Simulation summary

Sr₂GeSe₃ in P3̄m1, #164 was studied in PBEsol, where its formation energy equals -1.40 eV/atom. Cu₂InFeSe₄ in I4̄2m, #121 was studied in HSE06, where its formation energy equals -0.50 eV/atom.